First-principles data

formula	space group	theory	G-modulus [GPa]	Young's modulus of elasticity [GPa]
tetragonal Hf7O16Zr	I-4m2, tetragonal	r2SCAN meta-GGA	64	174
langasite-type strontium gallium germanate	-	r2SCAN meta-GGA	56	144